ordered MgTe<sub>0.75</sub>S<sub>0.25</sub> in Pmm2 by Boltzmann equation in r2SCAN -> fractional contribution of intermode tunnelling to κ<sub>ph</sub> at room temperature from the phonon Boltzmann equation in r2SCAN 0.74 %, anisotropy factor κ<sub>lat</sub>(max)/κ<sub>lat</sub>(min) at room temperature from the BTE with the r2SCAN meta-GGA 1.34, lattice thermal conductivity along the least conductive direction at room temperature (BTE, r2SCAN) 7.62 W/(m·K), ⟨Γ/ω⟩ (phonon BTE, r2SCAN, 300 K) 0.90 %, mean phonon thermal conductivity at room temperature calculated with the r2SCAN functional 8.55 W/(m·K)
PbSi<sub>3</sub>O<sub>8</sub> in P3<sub>2</sub>21 by r2SCAN, without spin-orbit coupling, over all directions -> conduction-band effective mass 1.08 m_e
Rb2SnO2 in P212121 by r2SCAN -> magnetic moment 0.00 Bohr magnetons per atom
Ag<sub>5</sub>Au<sub>5</sub>Zn<sub>2</sub> in C2/m by r2SCAN -> theoretical VBM–CBM gap 0.00 eV